Simulation summary

According to GGA-PBEsol, migration of the aluminum interstitial in CuAu-I ordered In$_{0.5}$Ga$_{0.5}$As (P-4m2) (an ordered alloy, path: the lowest for long-range travel within one plane, charge +3) (remark: not checked against measurements) has a lowest principal component of the activation elastic dipole tensor, transition state minus the orientation average of the ground state (positive if the crystal expands) of -3.3 eV, a second-largest eigenvalue of the migration dipole tensor P$_{sad}$ − ⟨P$_{gs}$⟩, ground state averaged over its orientations, positive sign for dilation of -2.8 eV and a maximum eigenvalue of the elastic dipole difference P$_{saddle}$ − ⟨P$_{gs}$⟩, with ⟨ ⟩ the average over orientations (positive = expansive) of -2.2 eV.
At the GGA-PBEsol level, vacancy-mediated palladium diffusion on the aluminum sublattice in fcc aluminum (path: the lowest for long-range travel) (remark: a rival form or path lies close; this method missed its lab check) shows a lowest principal component of the activation elastic dipole tensor, transition state minus the orientation average of the ground state (positive if the crystal expands) of -0.3 eV, a second-largest eigenvalue of the migration dipole tensor P$_{sad}$ − ⟨P$_{gs}$⟩, ground state averaged over its orientations, positive sign for dilation of 3.1 eV and a maximum eigenvalue of the elastic dipole difference P$_{saddle}$ − ⟨P$_{gs}$⟩, with ⟨ ⟩ the average over orientations (positive = expansive) of 5.2 eV.
According to RPBE, vacancy-mediated tin diffusion on the titanium sublattice in δ-titanium mononitride (path: the lowest for long-range travel) (remark: a rival form or path lies close; not checked against measurements) has a lowest principal component of the activation elastic dipole tensor, transition state minus the orientation average of the ground state (positive if the crystal expands) of 4.9 eV, a second-largest eigenvalue of the migration dipole tensor P$_{sad}$ − ⟨P$_{gs}$⟩, ground state averaged over its orientations, positive sign for dilation of 7.3 eV and a maximum eigenvalue of the elastic dipole difference P$_{saddle}$ − ⟨P$_{gs}$⟩, with ⟨ ⟩ the average over orientations (positive = expansive) of 24.7 eV.
According to HSE, F migration by the interstitial mechanism in zinc-blende GaAs (F-43m) (path: the lowest for long-range travel, charge -1) (remark: the same calculation in r2SCAN missed its lab check) has a lowest principal component of the activation elastic dipole tensor, transition state minus the orientation average of the ground state (positive if the crystal expands) of -4.7 eV, a second-largest eigenvalue of the migration dipole tensor P$_{sad}$ − ⟨P$_{gs}$⟩, ground state averaged over its orientations, positive sign for dilation of 3.1 eV and a maximum eigenvalue of the elastic dipole difference P$_{saddle}$ − ⟨P$_{gs}$⟩, with ⟨ ⟩ the average over orientations (positive = expansive) of 3.1 eV.
According to HSE, migration of the ruthenium interstitial in diamond-cubic germanium (Fd-3m) (path: the lowest for long-range travel, charge 0) (remark: the same calculation in r2SCAN missed its lab check) has a lowest principal component of the activation elastic dipole tensor, transition state minus the orientation average of the ground state (positive if the crystal expands) of 1.6 eV, a second-largest eigenvalue of the migration dipole tensor P$_{sad}$ − ⟨P$_{gs}$⟩, ground state averaged over its orientations, positive sign for dilation of 3.0 eV and a maximum eigenvalue of the elastic dipole difference P$_{saddle}$ − ⟨P$_{gs}$⟩, with ⟨ ⟩ the average over orientations (positive = expansive) of 5.7 eV.
According to HSE, Li migration by the interstitial mechanism in MgO (Fm-3m) (path: the lowest for long-range travel, charge +1) (remark: not checked against measurements) has a lowest principal component of the activation elastic dipole tensor, transition state minus the orientation average of the ground state (positive if the crystal expands) of -6.9 eV, a second-largest eigenvalue of the migration dipole tensor P$_{sad}$ − ⟨P$_{gs}$⟩, ground state averaged over its orientations, positive sign for dilation of 6.7 eV and a maximum eigenvalue of the elastic dipole difference P$_{saddle}$ − ⟨P$_{gs}$⟩, with ⟨ ⟩ the average over orientations (positive = expansive) of 11.9 eV.
At the HSE level, H migration by the interstitial mechanism in β-Si3N4 (P63/m) (path: the lowest for long-range travel along one line, charge +1) (remark: not checked against measurements) shows a lowest principal component of the activation elastic dipole tensor, transition state minus the orientation average of the ground state (positive if the crystal expands) of -9.4 eV, a second-largest eigenvalue of the migration dipole tensor P$_{sad}$ − ⟨P$_{gs}$⟩, ground state averaged over its orientations, positive sign for dilation of -2.1 eV and a maximum eigenvalue of the elastic dipole difference P$_{saddle}$ − ⟨P$_{gs}$⟩, with ⟨ ⟩ the average over orientations (positive = expansive) of 6.5 eV.
According to r²SCAN, vacancy-mediated silicon diffusion on the yttrium sublattice in cubic yttrium(III) oxide (path: the lowest for long-range travel, charge -2) (remark: a rival form or path lies close; not checked against measurements) has a lowest principal component of the activation elastic dipole tensor, transition state minus the orientation average of the ground state (positive if the crystal expands) of -20.3 eV, a second-largest eigenvalue of the migration dipole tensor P$_{sad}$ − ⟨P$_{gs}$⟩, ground state averaged over its orientations, positive sign for dilation of -0.8 eV and a maximum eigenvalue of the elastic dipole difference P$_{saddle}$ − ⟨P$_{gs}$⟩, with ⟨ ⟩ the average over orientations (positive = expansive) of 1.6 eV.
According to HSE, Ta migration by the interstitial mechanism in diamond cubic Si (Fd-3m) (path: the lowest for long-range travel, charge +1) (remark: the same calculation in r2SCAN missed its lab check) has a lowest principal component of the activation elastic dipole tensor, transition state minus the orientation average of the ground state (positive if the crystal expands) of 1.5 eV, a second-largest eigenvalue of the migration dipole tensor P$_{sad}$ − ⟨P$_{gs}$⟩, ground state averaged over its orientations, positive sign for dilation of 6.1 eV and a maximum eigenvalue of the elastic dipole difference P$_{saddle}$ − ⟨P$_{gs}$⟩, with ⟨ ⟩ the average over orientations (positive = expansive) of 15.6 eV.
At the r²SCAN level, migration of the zinc interstitial in monoclinic zirconium oxide (path: the lowest for long-range travel within one plane, charge +2) (remark: a rival form or path lies close; not checked against measurements) shows a lowest principal component of the activation elastic dipole tensor, transition state minus the orientation average of the ground state (positive if the crystal expands) of -4.9 eV, a second-largest eigenvalue of the migration dipole tensor P$_{sad}$ − ⟨P$_{gs}$⟩, ground state averaged over its orientations, positive sign for dilation of 16.5 eV and a maximum eigenvalue of the elastic dipole difference P$_{saddle}$ − ⟨P$_{gs}$⟩, with ⟨ ⟩ the average over orientations (positive = expansive) of 20.1 eV.
At the GGA-PBEsol level, migration of the platinum interstitial in ordered Hf$_{0.5}$Zr$_{0.5}$O$_2$ (Pc) (an ordered alloy, path: the lowest for long-range travel along one line, charge +2) (remark: a rival form or path lies close; not checked against measurements) shows a lowest principal component of the activation elastic dipole tensor, transition state minus the orientation average of the ground state (positive if the crystal expands) of -14.0 eV, a second-largest eigenvalue of the migration dipole tensor P$_{sad}$ − ⟨P$_{gs}$⟩, ground state averaged over its orientations, positive sign for dilation of 6.2 eV and a maximum eigenvalue of the elastic dipole difference P$_{saddle}$ − ⟨P$_{gs}$⟩, with ⟨ ⟩ the average over orientations (positive = expansive) of 26.2 eV.
According to HSE, Fe migration by the interstitial mechanism in HfO2 (Pca21) (path: the lowest for long-range travel along one line, charge 0) (remark: the supercell may bias an open shell's anisotropy; not checked against measurements) has a lowest principal component of the activation elastic dipole tensor, transition state minus the orientation average of the ground state (positive if the crystal expands) of -4.8 eV, a second-largest eigenvalue of the migration dipole tensor P$_{sad}$ − ⟨P$_{gs}$⟩, ground state averaged over its orientations, positive sign for dilation of -0.9 eV and a maximum eigenvalue of the elastic dipole difference P$_{saddle}$ − ⟨P$_{gs}$⟩, with ⟨ ⟩ the average over orientations (positive = expansive) of 15.0 eV.
At the HSE level, vacancy-mediated fluorine diffusion on the oxygen sublattice in zircon-type hafnium orthosilicate (path: the lowest for long-range travel, charge +1) (remark: a rival form or path lies close; not checked against measurements) shows a lowest principal component of the activation elastic dipole tensor, transition state minus the orientation average of the ground state (positive if the crystal expands) of -3.0 eV, a second-largest eigenvalue of the migration dipole tensor P$_{sad}$ − ⟨P$_{gs}$⟩, ground state averaged over its orientations, positive sign for dilation of -1.1 eV and a maximum eigenvalue of the elastic dipole difference P$_{saddle}$ − ⟨P$_{gs}$⟩, with ⟨ ⟩ the average over orientations (positive = expansive) of 5.4 eV.
At the r²SCAN level, migration of the beryllium interstitial in sapphire (aluminium oxide) (path: the lowest for long-range travel, charge +2) (remark: not checked against measurements) shows a lowest principal component of the activation elastic dipole tensor, transition state minus the orientation average of the ground state (positive if the crystal expands) of -5.8 eV, a second-largest eigenvalue of the migration dipole tensor P$_{sad}$ − ⟨P$_{gs}$⟩, ground state averaged over its orientations, positive sign for dilation of 7.8 eV and a maximum eigenvalue of the elastic dipole difference P$_{saddle}$ − ⟨P$_{gs}$⟩, with ⟨ ⟩ the average over orientations (positive = expansive) of 19.4 eV.
According to r²SCAN, migration of the boron interstitial in hcp ruthenium metal (path: the lowest for long-range travel along one line) (remark: the same calculation in PBEsol missed its lab check) has a lowest principal component of the activation elastic dipole tensor, transition state minus the orientation average of the ground state (positive if the crystal expands) of -12.8 eV, a second-largest eigenvalue of the migration dipole tensor P$_{sad}$ − ⟨P$_{gs}$⟩, ground state averaged over its orientations, positive sign for dilation of 11.5 eV and a maximum eigenvalue of the elastic dipole difference P$_{saddle}$ − ⟨P$_{gs}$⟩, with ⟨ ⟩ the average over orientations (positive = expansive) of 11.5 eV.
At the HSE level, Ti migration by the vacancy mechanism in hexagonal La2O3 (P-3m1) (path: the lowest for long-range travel within one plane, on La's site, paired with a vacancy of La, charge -2) (remark: not checked against measurements) shows a lowest principal component of the activation elastic dipole tensor, transition state minus the orientation average of the ground state (positive if the crystal expands) of 5.6 eV, a second-largest eigenvalue of the migration dipole tensor P$_{sad}$ − ⟨P$_{gs}$⟩, ground state averaged over its orientations, positive sign for dilation of 9.9 eV and a maximum eigenvalue of the elastic dipole difference P$_{saddle}$ − ⟨P$_{gs}$⟩, with ⟨ ⟩ the average over orientations (positive = expansive) of 23.4 eV.
At the HSE level, migration of the tantalum interstitial in 2H-aluminum nitride (path: the lowest for long-range travel within one plane, charge +2) (remark: the supercell may bias an open shell's anisotropy; not checked against measurements) shows a lowest principal component of the activation elastic dipole tensor, transition state minus the orientation average of the ground state (positive if the crystal expands) of -7.7 eV, a second-largest eigenvalue of the migration dipole tensor P$_{sad}$ − ⟨P$_{gs}$⟩, ground state averaged over its orientations, positive sign for dilation of -1.3 eV and a maximum eigenvalue of the elastic dipole difference P$_{saddle}$ − ⟨P$_{gs}$⟩, with ⟨ ⟩ the average over orientations (positive = expansive) of 7.6 eV.
At the r²SCAN level, migration of the sodium interstitial in 4H-silicon carbide (path: the lowest for long-range travel within one plane, charge +1) (remark: not checked against measurements) shows a lowest principal component of the activation elastic dipole tensor, transition state minus the orientation average of the ground state (positive if the crystal expands) of -5.4 eV, a second-largest eigenvalue of the migration dipole tensor P$_{sad}$ − ⟨P$_{gs}$⟩, ground state averaged over its orientations, positive sign for dilation of -2.5 eV and a maximum eigenvalue of the elastic dipole difference P$_{saddle}$ − ⟨P$_{gs}$⟩, with ⟨ ⟩ the average over orientations (positive = expansive) of 21.4 eV.
At the r²SCAN level, migration of the silicon interstitial in 3C-gallium(III) phosphide (path: the lowest for long-range travel, charge 0) (remark: a rival form or path lies close; not checked against measurements) shows a lowest principal component of the activation elastic dipole tensor, transition state minus the orientation average of the ground state (positive if the crystal expands) of -6.6 eV, a second-largest eigenvalue of the migration dipole tensor P$_{sad}$ − ⟨P$_{gs}$⟩, ground state averaged over its orientations, positive sign for dilation of -2.3 eV and a maximum eigenvalue of the elastic dipole difference P$_{saddle}$ − ⟨P$_{gs}$⟩, with ⟨ ⟩ the average over orientations (positive = expansive) of -0.6 eV.
At the r²SCAN level, vacancy-mediated nickel diffusion on the rhodium sublattice in Rh (metallic rhodium) (Fm-3m) (path: the lowest for long-range travel) (remark: the same calculation in PBEsol missed its lab check) shows a lowest principal component of the activation elastic dipole tensor, transition state minus the orientation average of the ground state (positive if the crystal expands) of 0.0 eV, a second-largest eigenvalue of the migration dipole tensor P$_{sad}$ − ⟨P$_{gs}$⟩, ground state averaged over its orientations, positive sign for dilation of 1.2 eV and a maximum eigenvalue of the elastic dipole difference P$_{saddle}$ − ⟨P$_{gs}$⟩, with ⟨ ⟩ the average over orientations (positive = expansive) of 10.6 eV.
According to HSE, Li migration by the interstitial mechanism in bixbyite In2O3 (Ia-3) (path: the lowest for long-range travel, charge +1) (remark: not checked against measurements) has a lowest principal component of the activation elastic dipole tensor, transition state minus the orientation average of the ground state (positive if the crystal expands) of -5.0 eV, a second-largest eigenvalue of the migration dipole tensor P$_{sad}$ − ⟨P$_{gs}$⟩, ground state averaged over its orientations, positive sign for dilation of 0.6 eV and a maximum eigenvalue of the elastic dipole difference P$_{saddle}$ − ⟨P$_{gs}$⟩, with ⟨ ⟩ the average over orientations (positive = expansive) of 1.8 eV.
At the r²SCAN level, vacancy-mediated niobium diffusion on the nickel sublattice in MnP-type nickel monosilicide (path: the lowest for long-range travel along one line) (remark: a rival form or path lies close; not checked against measurements) shows a lowest principal component of the activation elastic dipole tensor, transition state minus the orientation average of the ground state (positive if the crystal expands) of -4.1 eV, a second-largest eigenvalue of the migration dipole tensor P$_{sad}$ − ⟨P$_{gs}$⟩, ground state averaged over its orientations, positive sign for dilation of -1.2 eV and a maximum eigenvalue of the elastic dipole difference P$_{saddle}$ − ⟨P$_{gs}$⟩, with ⟨ ⟩ the average over orientations (positive = expansive) of 17.2 eV.
According to r²SCAN, migration of the potassium interstitial in diamond (carbon) (path: the lowest for long-range travel, charge +1) (remark: this method missed its lab check) has a lowest principal component of the activation elastic dipole tensor, transition state minus the orientation average of the ground state (positive if the crystal expands) of -31.0 eV, a second-largest eigenvalue of the migration dipole tensor P$_{sad}$ − ⟨P$_{gs}$⟩, ground state averaged over its orientations, positive sign for dilation of -26.6 eV and a maximum eigenvalue of the elastic dipole difference P$_{saddle}$ − ⟨P$_{gs}$⟩, with ⟨ ⟩ the average over orientations (positive = expansive) of 73.4 eV.
At the GGA-PBEsol level, vacancy-mediated nitrogen diffusion on the oxygen sublattice in quartz-type germanium oxide (path: the lowest for long-range travel, charge -1) (remark: a rival form or path lies close; depends on the cell's size; not checked against measurements) shows a lowest principal component of the activation elastic dipole tensor, transition state minus the orientation average of the ground state (positive if the crystal expands) of -3.7 eV, a second-largest eigenvalue of the migration dipole tensor P$_{sad}$ − ⟨P$_{gs}$⟩, ground state averaged over its orientations, positive sign for dilation of 3.8 eV and a maximum eigenvalue of the elastic dipole difference P$_{saddle}$ − ⟨P$_{gs}$⟩, with ⟨ ⟩ the average over orientations (positive = expansive) of 9.4 eV.